Computed values

Within B3LYP-D4/C-PCM with no outer waters, aqueous [Zr(C3H4O3)(H2O)6]²⁺ (square antiprismatic, singlet, ligand bound by 1 alcohol O and 1 carboxyl O; ligand, in any protonation state: L-lactate) is found to have a Zr–O bond length to the ligand's alcohol group of 1.977 Å, a d(Zr–O_carboxyl) of 2.146 Å, a min. Zr–water bond length of 2.256 Å and a longest Zr–water bond distance of 2.360 Å.